Relaxed structures from a DFT study of interstitial As in SiC (P63mc); 4H polytype, neutral

They can include metastable forms, forms that only their symmetry keeps from distorting, and reference structures, such as a clean host or a free molecule. Many lattices were held, and may come from another functional.

A supercell with the defect (1 As, 36 C and 36 Si atoms, net moment 1 μB), relaxed in r2SCAN:
73
Lattice="9.228 0 0 4.614 7.9917 0 0 0 10.0714" pbc="T T T"
Si 3.078 0.006 0.014
Si 4.619 2.665 0.031
Si 6.15 5.332 0.014
Si 9.228 5.327 0.002
C 0.079 0.024 1.63
C 6.112 0.021 1.8
C 1.575 2.692 1.824
C 7.661 2.68 1.82
C 3.064 5.299 1.787
C 4.62 2.68 1.908
C 6.14 5.336 1.897
C 9.223 5.325 1.894
C 7.684 7.991 1.9
Si 12.336 7.142 2.116
Si 9.239 1.77 2.171
Si 3.084 1.777 2.507
Si 6.152 1.763 2.503
Si 7.678 4.441 2.505
Si 4.592 4.474 2.526
Si 10.782 4.456 2.489
Si 6.109 7.115 2.525
Si 9.234 7.11 2.507
C 12.834 7.179 3.731
C 6.112 1.744 4.416
As 9.228 1.697 4.377
C 3.122 1.768 4.408
C 4.604 4.449 4.433
C 7.679 4.445 4.4
C 10.797 4.46 4.393
C 6.247 7.057 4.441
C 9.233 7.098 4.398
Si 4.617 2.66 5.036
Si 6.171 5.322 5.036
Si 9.237 5.323 5.023
C 12.163 7.01 4.97
Si 7.721 7.977 5.046
Si 1.749 2.773 5.116
Si 7.481 2.763 5.124
Si 3.058 5.252 5.176
Si 4.643 7.652 5.17
Si 10.675 7.988 5.163
C 4.619 2.656 6.924
C 6.163 5.313 6.922
C 9.23 5.321 6.909
C 7.714 7.987 6.92
C 6.104 0.014 7.015
C 1.57 2.672 6.954
C 7.667 2.671 6.961
C 3.073 5.258 7.03
C 4.667 7.965 7.023
Si 1.583 0.884 7.545
Si 7.691 0.87 7.541
Si 9.235 3.554 7.545
Si 4.595 0.901 7.595
Si 3.103 3.519 7.611
Si 6.133 3.556 7.583
Si 4.625 6.174 7.583
Si 7.694 6.213 7.554
Si 10.76 6.202 7.57
C 1.594 0.912 9.396
C 7.691 0.892 9.41
C 9.236 3.551 9.433
C 4.625 6.187 9.431
C 10.759 6.21 9.445
C 4.593 0.908 9.458
C 3.106 3.528 9.45
C 6.136 3.562 9.452
C 7.692 6.217 9.453
Si 0.054 0.005 9.904
Si 6.128 0.016 10.011
Si 1.573 2.671 10.027
Si 7.672 2.671 10.017
Si 3.079 5.296 10.015

A supercell with the defect (1 As, 128 C and 128 Si atoms, net moment 1 μB), relaxed in r2SCAN:
257
Lattice="12.304 0 0 6.152 10.6556 0 0 0 20.1428" pbc="T T T"
Si 10.762 7.997 -0.001
C 0.077 0.023 1.615
C 9.185 0.021 1.784
C 1.579 2.693 1.807
C 10.735 2.679 1.813
C 4.6 7.965 1.774
C 3.068 0.005 1.888
C 6.151 0.006 1.881
C 4.619 2.674 1.877
C 7.69 2.67 1.879
C 3.084 5.338 1.875
C 6.147 5.347 1.886
C 9.22 5.333 1.879
C 12.303 5.327 1.888
C 7.673 8.003 1.884
C 10.76 7.996 1.889
C 13.84 7.995 1.886
Si 16.95 9.81 2.115
Si 12.317 1.769 2.169
Si 3.087 1.78 2.504
Si 6.153 1.781 2.51
Si 9.225 1.76 2.498
Si 4.619 4.45 2.513
Si 7.681 4.448 2.514
Si 10.756 4.442 2.501
Si 13.856 4.449 2.499
Si 6.126 7.141 2.522
Si 9.215 7.112 2.515
Si 12.302 7.109 2.518
Si 15.392 7.121 2.501
Si 7.648 9.78 2.521
Si 10.763 9.777 2.518
Si 13.849 9.775 2.505
C 17.433 9.872 3.737
C 9.168 1.747 4.422
As 12.31 1.708 4.387
C 3.141 1.779 4.416
C 6.152 1.773 4.409
C 4.623 4.443 4.415
C 7.684 4.44 4.417
C 10.736 4.468 4.409
C 13.874 4.478 4.409
C 6.135 7.115 4.437
C 9.234 7.094 4.411
C 12.307 7.099 4.414
C 15.385 7.095 4.409
C 7.788 9.715 4.446
C 10.782 9.767 4.415
C 13.825 9.769 4.409
Si 4.652 2.668 5.044
Si 7.655 2.659 5.045
Si 3.096 5.347 5.04
Si 9.209 5.347 5.041
Si 12.304 5.326 5.039
Si 10.768 7.99 5.036
Si 13.848 7.991 5.035
C 16.765 9.652 4.971
Si 12.301 10.653 5.039
Si 1.764 2.785 5.139
Si 10.543 2.769 5.134
Si 6.15 5.332 5.05
Si 7.713 7.964 5.05
Si 9.261 10.647 5.063
Si 4.575 7.884 5.198
Si 6.174 10.311 5.182
Si 15.281 10.649 5.18
C 3.091 0.001 6.948
C 6.151 0 6.935
C 4.622 2.663 6.939
C 7.682 2.661 6.942
C 3.081 5.317 6.94
C 6.151 5.318 6.946
C 9.223 5.322 6.934
C 12.304 5.32 6.926
C 7.691 7.978 6.946
C 10.766 7.987 6.927
C 13.843 7.986 6.929
C 9.179 0.015 7.041
C 1.57 2.672 6.986
C 10.739 2.668 6.98
C 6.195 10.624 7.046
C 4.606 7.918 7.061
Si 1.563 0.878 7.604
Si 4.619 0.885 7.573
Si 7.663 0.896 7.616
Si 10.766 0.865 7.589
Si 6.154 3.548 7.575
Si 3.098 3.556 7.603
Si 9.204 3.555 7.601
Si 12.305 3.552 7.569
Si 4.612 6.172 7.629
Si 7.687 6.207 7.575
Si 10.763 6.211 7.559
Si 13.845 6.21 7.563
Si 6.153 8.841 7.633
Si 9.228 8.874 7.566
Si 12.303 8.876 7.56
Si 15.372 8.864 7.603
C 1.55 0.888 9.486
C 4.615 0.885 9.464
C 7.673 0.893 9.494
C 10.766 0.881 9.477
C 3.084 3.549 9.481
C 6.152 3.546 9.467
C 9.217 3.549 9.479
C 12.304 3.544 9.458
C 4.613 6.186 9.503
C 7.687 6.207 9.466
C 10.764 6.209 9.452
C 13.843 6.208 9.457
C 6.153 8.858 9.506
C 9.226 8.874 9.46
C 12.303 8.875 9.455
C 15.374 8.87 9.487
Si 1.542 2.661 10.091
Si 4.619 2.658 10.092
Si 7.682 2.663 10.102
Si 10.765 2.658 10.086
Si 3.073 5.319 10.103
Si 6.155 5.316 10.1
Si 9.227 5.326 10.087
Si 12.303 5.323 10.076
Si 4.61 7.975 10.102
Si 7.695 7.981 10.096
Si 10.766 7.987 10.075
Si 13.837 7.985 10.086
Si 6.157 10.649 10.092
Si 9.234 10.651 10.089
Si 12.298 10.651 10.092
Si 15.375 10.652 10.091
C 1.539 2.665 11.97
C 4.617 2.661 11.971
C 7.689 2.665 11.978
C 10.767 2.664 11.967
C 6.157 5.323 11.977
C 9.23 5.328 11.967
C 12.303 5.326 11.96
C 15.376 5.325 11.978
C 4.612 7.986 11.979
C 7.696 7.986 11.974
C 10.767 7.988 11.96
C 13.838 7.987 11.968
C 6.154 10.653 11.972
C 9.233 10.651 11.97
C 12.302 10.65 11.971
C 15.379 10.654 11.972
Si 3.079 1.774 12.593
Si 6.153 1.772 12.598
Si 9.23 1.776 12.594
Si 12.306 1.776 12.592
Si 4.616 4.438 12.599
Si 7.695 4.44 12.601
Si 10.768 4.441 12.591
Si 13.839 4.441 12.595
Si 6.155 7.101 12.598
Si 9.234 7.102 12.595
Si 12.303 7.102 12.592
Si 15.377 7.103 12.598
Si 7.694 9.765 12.593
Si 10.769 9.762 12.594
Si 13.841 9.764 12.594
Si 16.919 9.766 12.594
C 3.081 1.778 14.48
C 6.155 1.776 14.484
C 9.231 1.78 14.48
C 12.307 1.781 14.477
C 4.617 4.442 14.486
C 7.696 4.444 14.485
C 10.769 4.446 14.479
C 13.841 4.447 14.478
C 6.157 7.105 14.483
C 9.236 7.105 14.481
C 12.304 7.106 14.481
C 15.378 7.107 14.481
C 7.696 9.769 14.478
C 10.772 9.764 14.479
C 13.842 9.767 14.48
C 16.92 9.77 14.478
Si 0.004 0.002 15.089
Si 9.227 0.001 15.092
Si 4.618 2.664 15.102
Si 7.691 2.667 15.098
Si 10.768 2.67 15.093
Si 13.844 2.672 15.09
Si 6.157 5.329 15.102
Si 9.232 5.333 15.104
Si 12.304 5.332 15.103
Si 15.378 5.332 15.097
Si 4.613 7.992 15.092
Si 7.698 7.992 15.096
Si 10.769 7.992 15.107
Si 13.84 7.992 15.101
Si 9.237 10.653 15.092
Si 12.304 10.654 15.101
C 0.007 0.005 16.966
C 6.15 0 16.983
C 9.221 0.003 16.969
C 4.619 2.666 16.984
C 7.688 2.671 16.977
C 10.765 2.675 16.971
C 13.847 2.679 16.965
C 6.157 5.33 16.981
C 9.23 5.336 16.986
C 12.304 5.335 16.987
C 15.377 5.334 16.976
C 7.7 7.991 16.974
C 10.767 7.994 16.993
C 13.837 7.993 16.984
C 16.915 7.99 16.969
C 9.242 10.653 16.968
Si 1.561 0.9 17.565
Si 4.616 0.89 17.615
Si 7.68 0.896 17.596
Si 10.76 0.896 17.575
Si 3.085 3.561 17.598
Si 6.153 3.557 17.615
Si 9.221 3.56 17.601
Si 12.305 3.558 17.6
Si 4.615 6.21 17.595
Si 7.69 6.22 17.616
Si 10.766 6.219 17.622
Si 13.842 6.219 17.616
Si 6.156 8.87 17.575
Si 9.228 8.883 17.616
Si 12.303 8.882 17.621
Si 15.375 8.881 17.595
C 1.58 0.914 19.426
C 10.758 0.897 19.45
C 6.153 8.865 19.445
C 4.614 0.892 19.51
C 7.668 0.905 19.476
C 3.095 3.569 19.482
C 6.152 3.56 19.509
C 9.21 3.565 19.486
C 12.304 3.557 19.492
C 4.614 6.2 19.473
C 7.687 6.223 19.51
C 10.764 6.219 19.517
C 13.841 6.218 19.512
C 9.224 8.885 19.513
C 12.3 8.883 19.515
C 15.371 8.881 19.479
Si 0.045 0.01 19.957
Si 3.076 0.009 20.131
Si 6.149 0.007 20.133
Si 9.199 0.019 20.06
Si 1.57 2.683 20.069
Si 4.619 2.671 20.129
Si 7.684 2.671 20.127
Si 10.742 2.676 20.073
Si 3.083 5.335 20.125
Si 6.15 5.336 20.135
Si 9.221 5.335 20.132
Si 12.303 5.33 20.135
Si 4.611 7.968 20.058
Si 7.681 8 20.131
Si 13.842 7.997 20.134

A supercell with the defect (1 As, 36 C and 36 Si atoms, net moment 1 μB), relaxed in HSE06 with r2SCAN's correction to the forces for the k-mesh:
73
Lattice="9.2062 0 0 4.6031 7.9728 0 0 0 10.0483" pbc="T T T"
Si 3.063 0.006 0.02
Si 4.601 2.659 0.037
Si 6.129 5.32 0.019
Si 9.2 5.315 0.006
C 0.074 0.025 1.627
C 6.092 0.024 1.798
C 1.567 2.687 1.823
C 7.638 2.677 1.818
C 12.257 5.287 1.783
C 3.054 0 1.902
C 4.604 2.677 1.909
C 6.121 5.327 1.898
C 9.196 5.315 1.893
Si 12.303 7.13 2.11
Si 9.214 1.769 2.165
Si 3.075 1.777 2.505
Si 6.136 1.764 2.5
Si 7.658 4.436 2.503
Si 10.754 4.45 2.486
Si 4.577 4.472 2.525
Si 6.086 7.104 2.529
Si 9.208 7.098 2.504
C 12.819 7.151 3.722
C 6.102 1.749 4.407
As 9.203 1.689 4.369
C 3.118 1.773 4.401
C 4.599 4.447 4.427
C 7.667 4.442 4.392
C 10.777 4.459 4.386
C 6.241 7.05 4.437
C 9.216 7.089 4.39
Si 4.607 2.66 5.026
Si 6.159 5.315 5.027
Si 9.217 5.317 5.014
C 12.142 7.008 4.958
Si 7.706 7.966 5.038
Si 1.745 2.773 5.107
Si 7.463 2.762 5.116
Si 6.048 0.006 5.151
Si 3.056 5.246 5.165
Si 4.639 7.634 5.169
C 1.564 2.669 6.941
C 4.607 2.652 6.91
C 7.648 2.667 6.95
C 6.147 5.303 6.908
C 9.206 5.311 6.896
C 7.696 7.971 6.908
C 6.089 0.016 7.001
C 3.064 5.248 7.017
C 4.656 7.948 7.015
Si 1.577 0.883 7.532
Si 7.669 0.868 7.524
Si 9.208 3.546 7.532
Si 7.672 6.199 7.541
Si 4.58 0.9 7.583
Si 3.091 3.51 7.596
Si 6.113 3.548 7.57
Si 4.61 6.158 7.569
Si 10.73 6.188 7.554
C 1.582 0.908 9.378
C 4.572 0.904 9.441
C 7.663 0.888 9.391
C 3.089 3.516 9.431
C 9.204 3.541 9.415
C 6.111 3.552 9.434
C 4.605 6.168 9.413
C 7.663 6.2 9.434
C 10.724 6.193 9.425
Si 0.048 0.005 9.879
Si 6.107 0.017 9.989
Si 1.563 2.666 10.007
Si 7.646 2.665 9.996
Si 3.064 5.284 9.992

A supercell with the defect (1 As, 36 C and 36 Si atoms, net moment 1 μB), relaxed in PBEsol with r2SCAN's correction to the forces for the k-mesh:
73
Lattice="9.2371 0 0 4.6185 7.9995 0 0 0 10.0796" pbc="T T T"
Si 3.072 0.006 0.022
Si 4.615 2.669 0.04
Si 6.149 5.339 0.021
Si 9.229 5.333 0.006
C 0.075 0.027 1.63
C 6.105 0.027 1.803
C 1.574 2.7 1.83
C 7.661 2.688 1.824
C 12.297 5.31 1.792
C 3.061 -0.001 1.91
C 4.618 2.69 1.918
C 6.141 5.346 1.905
C 9.226 5.334 1.899
Si 12.341 7.164 2.109
Si 9.245 1.779 2.164
Si 3.084 1.783 2.513
Si 6.156 1.772 2.509
Si 4.592 4.492 2.535
Si 7.683 4.451 2.51
Si 10.789 4.467 2.494
Si 6.099 7.127 2.54
Si 9.236 7.122 2.51
C 12.868 7.166 3.731
As 9.232 1.686 4.379
C 3.129 1.777 4.414
C 6.124 1.753 4.418
C 4.618 4.459 4.441
C 7.697 4.456 4.404
C 10.814 4.478 4.397
C 6.267 7.07 4.45
C 9.25 7.112 4.401
Si 4.624 2.668 5.043
Si 6.183 5.329 5.044
Si 9.25 5.335 5.029
C 12.191 7.029 4.965
Si 1.753 2.784 5.123
Si 7.488 2.773 5.133
Si 7.737 7.993 5.054
Si 6.068 0.007 5.165
Si 3.072 5.255 5.184
Si 4.669 7.652 5.198
C 4.623 2.66 6.93
C 6.168 5.321 6.93
C 9.236 5.329 6.918
C 7.723 7.997 6.929
C 6.111 0.015 7.022
C 1.567 2.677 6.963
C 7.674 2.676 6.974
C 3.073 5.265 7.04
C 4.67 7.976 7.043
Si 7.693 0.872 7.548
Si 1.585 0.889 7.555
Si 4.595 0.903 7.606
Si 3.102 3.519 7.62
Si 6.133 3.56 7.594
Si 9.239 3.558 7.555
Si 4.625 6.175 7.592
Si 7.698 6.22 7.565
Si 10.766 6.208 7.576
C 1.588 0.913 9.407
C 7.686 0.891 9.421
C 9.234 3.553 9.445
C 4.619 6.189 9.444
C 4.585 0.909 9.471
C 3.099 3.529 9.461
C 6.129 3.565 9.464
C 7.688 6.221 9.464
C 10.758 6.214 9.454
Si 0.047 0.006 9.905
Si 6.124 0.017 10.019
Si 1.567 2.676 10.039
Si 7.67 2.675 10.027
Si 3.073 5.303 10.024
